Computed values

Mn2Pd6B (space group #225)
functional: DFT-r2SCAN
shortest Pd–B distance: 2.05 Å
shortest Mn–Pd distance: 2.83 Å